Formula	Symmetry	Case	Theory	Remark	Spin population summed over all Ga atoms [electrons]	Spin population summed over all Mg atoms [electrons]	Spin population summed over all O atoms [electrons]	Spin population summed over all S atoms [electrons]
β-Ga2O3	#12	complex of substitutional Mg on the Ga site and substitutional S on the O site, charge: 0 e, spin: 1/2, sites: O (CN = 3, mean d(O–Ga) = 1.91 Å) and Ga (CN = 6, mean d(Ga–O) = 2.00 Å), approx. symmetry: C1	HSE06	this charge is never the stable one	0.00	0.04	0.36	0.60